Simulation summary

Within PBE, Cu4SnN4 (P-43m, #215) is found to have a formation energy per atom of 0.76 eV per atom.

LuMn6Sn4Ge2 (P6/mmm, #191) was studied in optB86b-vdW (remark: doubtful: it includes the strain energy of another functional's geometry), where its formation energy per atom equals -0.23 eV per atom.

Within MACE-MPA-0 (machine-learned potential), Cu2InGaO4 (P-3m1, #164) is found to have a formation energy per atom of -1.33 eV per atom.

Within LDA, LaScSb2O6 (R3m, #160) is found to have a formation energy per atom of -2.44 eV per atom.

SrPbRu2O6 (Pmn2_1, #31) was studied in PBE, where its formation energy per atom equals -1.36 eV per atom.

Within PET-OMat-S (machine-learned potential), In2Ga3Al3N8 (Pm, #6) (Pm ordered phase, 43% dissimilar pairs) is found to have a formation energy per atom of -0.66 eV per atom.

orthorhombic CoTe2 (Pnnm) was studied in LDA (remark: doubtful: it includes the strain energy of another functional's geometry), where its formation energy per atom equals -0.26 eV per atom. In experiments on it, the formation enthalpy is -19.5 kcal/mol (measured at 603-723 K, corrected to 298 K with estimated heat capacity change, emf cell).

CsCl-type MgPd (Pm-3m) was studied in PBE, where its formation energy per atom equals -0.72 eV per atom.

An isolated sheet of Sn3GeSe4 was studied in PBE, where its formation energy per atom equals -0.18 eV per atom.

Within rev-vdW-DF2, GeBi2S2Te2 (R-3m) is found to have a formation energy per atom of -0.09 eV per atom.

MnCuAg2 (P4/mmm, #123) was studied in PBE (remark: not the ground state), where its formation energy per atom equals 0.20 eV per atom.

cubic rubidium tin iodide was studied in PBE+SOC, where its formation energy per atom equals -0.99 eV per atom.

Within LDA, Pb4Sb2O (I4/mmm) (remark: doubtful: it includes the strain energy of another functional's geometry) is found to have a formation energy per atom of -0.28 eV per atom.

Within PBEsol, NiPtGeSi (Pmn21) is found to have a formation energy per atom of -0.55 eV per atom.

Within rSCAN, CsRb3I2Br2 (I4/mmm) (remark: doubtful: it includes the strain energy of another functional's geometry) is found to have a formation energy per atom of -1.91 eV per atom.

Within LDA, CdHgSe2 (R3m, #160) is found to have a formation energy per atom of -0.36 eV per atom.

Within LDA, zinc oxide (ZnO) (P4_2/mnm, #136) is found to have a formation energy per atom of -1.73 eV per atom. Experimentally, ZnO (P63mc) has a formation enthalpy of -348.28 kJ/mol (298.15 K).

SnSSe (Cm, #8) (Cm ordered phase, 50% dissimilar pairs) was studied in SevenNet-l3i5+D3(BJ) (machine-learned potential), where its formation energy per atom equals -0.45 eV per atom.

Ga2SeS (P-6m2) was studied in LDA (remark: doubtful: it includes the strain energy of another functional's geometry), where its formation energy per atom equals -0.62 eV per atom.

Within PBE, Li4BaN2 (I4_1/amd, #141) is found to have a formation energy per atom of -0.41 eV per atom.

Within MACE-MPA-0 (machine-learned potential), BaPbRu2O6 (Imm2, #44) is found to have a formation energy per atom of -1.46 eV per atom.

Ge2SbAlTe5 (P3m1, #156) (P3m1 ordered phase, 10% dissimilar pairs) was studied in rev-vdW-DF2, where its formation energy per atom equals -0.15 eV per atom.

Hg5S4Te (I-4m2) was studied in LDA, where its formation energy per atom equals -0.23 eV per atom.

Pb3ZrTi2O9 (P4/mmm) was studied in PBEsol, where its formation energy per atom equals -2.43 eV per atom.

Within PBEsol, MnAg (Pm-3m, #221) (remark: not the ground state) is found to have a formation energy per atom of 0.42 eV per atom.

Within r2SCAN, cesium lithium molybdate (CsLiMoO4) (Cm, #8) (remark: doubtful: it includes the strain energy of another functional's geometry) is found to have a formation energy per atom of -2.22 eV per atom.

Within optB88-vdW, Y3Sc4N7 (R-3m) (R-3m order with 29% unlike pairs) (remark: doubtful: it includes the strain energy of another functional's geometry) is found to have a formation energy per atom of -2.12 eV per atom.

W2Nb2SSe7 (P3m1, #156) was studied in PET-OMAD-S (machine-learned potential) (remark: doubtful: it includes the strain energy of another functional's geometry), where its formation energy per atom equals -0.75 eV per atom.

Within PBEsol, Cd2Zn3S3Se2 (R3m, #160) is found to have a formation energy per atom of -0.66 eV per atom.

WSi2C3 (P3m1) was studied in TPSS, where its formation energy per atom equals 0.07 eV per atom.

Pd3Ag3Sn2 (Pmm2, #25) was studied in PET-OMat-S (machine-learned potential), where its formation energy per atom equals -0.26 eV per atom.

Within r2SCAN+rVV10, CoNi3Si4 (Pm, #6) is found to have a formation energy per atom of -0.49 eV per atom.